Formula & Symmetry & Case & Method & Remark & Distance between the Si-C neighbours that the load stretches most (at 35% shear strain) [Å] & Distance between the Si-C neighbours that the load stretches most (at 36.5% shear strain) [Å] & Distance between the Si-C neighbours that the load stretches most (at 38.5% shear strain) [Å] \\
\hline
SiC & P63mc & 4H polytype, in shear on (11-20) along [0001], other stresses relaxed & DFT (r2SCAN) & past the first instability in r2SCAN & 2.119 & 2.161 & 2.256 \\